{"compound": "CaRh3GaGe", "space_group": "P-6m2", "method": "BLYP", "DOS within ~0.4 eV of EF [states/eV per atom]": 0.473}
{"compound": "MgCuAgZn6", "space_group": "Cm", "method": "r2SCAN", "remark": "doubtful: it includes the strain energy of another functional's geometry", "MgCu2Zn6–MgAg2Zn6 mixing energy (C2/m endmembers as reference) [meV/atom]": 7.640}